First-principles data

crystal, case, theory, remark, result
"initially bare Al(111), then modified (added F: 21.8 per nm²)", "recoil ejection of AlF from the surface, kick along the outward normal to the group AlF as a whole with ligands that it shared with its neighbours, which has 3 Al-Al, 5 Al-F and 1 F-Al bonds to the surface and whose Al lies 1.01 Å below the highest atom, 0.83 nm² cell at 0 K, one trajectory after a recoil of 12.74 eV", r²SCAN molecular dynamics, -, ejection angle from the surface normal as the AlF3 clears the surface 9 deg; in-plane centre-of-mass kinetic energy of the AlF3 group as it comes free 0.03 eV; rotational and vibrational kinetic energy of AlF3 on leaving the surface 0.45 eV; kinetic energy in the slab upon escape of the AlF3 species 2.79 eV; maximum substrate atom displacement at the moment of AlF3 escape 4.51 Å
"chlorine-modified reconstructed m-HfO2(001), with O replaced by 2 Cl (0.9 per 100 Å²)", "recoil ejection of HfCl from the surface, one run with HfCl recoiling as a unit at an initial 20.65 eV along the outward normal, bound to the surface by 4 Hf–O bonds, its Hf starting 1.77 Å below the uppermost atom, 1.06 nm² supercell at 0 K", r²SCAN molecular dynamics, "may be off, as the trajectory didn't conserve energy well", ejection angle from the surface normal as the HfClO2 clears the surface 50 deg; in-plane centre-of-mass kinetic energy of the HfClO2 group as it comes free 1.40 eV; rotational and vibrational kinetic energy of HfClO2 on leaving the surface 0.45 eV; kinetic energy in the slab upon escape of the HfClO2 species 3.49 eV; maximum substrate atom displacement at the moment of HfClO2 escape 0.71 Å